Calculated properties

1. clean Ge(001)-2x1, reaction AsH2C(CH3)3(g) → AsHC(CH3)3* + H* (dissociative adsorption) at neighbouring atoms of two dimers in one row (bare Ge and bare Ge), periodic surface cell, 2.56 nm²: r2SCAN+rVV10 length of the new As-Ge bond in the product 2.44 Å, length of the new H-Ge bond in the product 1.54 Å
2. bare Si(001)-2×1 slab with Ge substituted for all Si in the three topmost layers, reaction AsH3(g) → AsH2* + H* (dissociative adsorption) at the two atoms of one dimer (bare Ge and bare Ge), periodic surface cell, 2.36 nm²: r2SCAN+rVV10 length of the new As-Ge bond in the product 2.44 Å, length of the new H-Ge bond in the product 1.54 Å
3. clean Ge(001)-2x1, reaction AsH3(g) → AsH2* + H* (dissociative adsorption; AsH2 goes to the Ge atom and H to the Sn atom) at the two atoms of one dimer (bare Ge and bare Sn), periodic surface cell, 2.56 nm²: r2SCAN+rVV10 length of the new As-Ge bond in the product 2.45 Å, length of the new H-Sn bond in the product 1.72 Å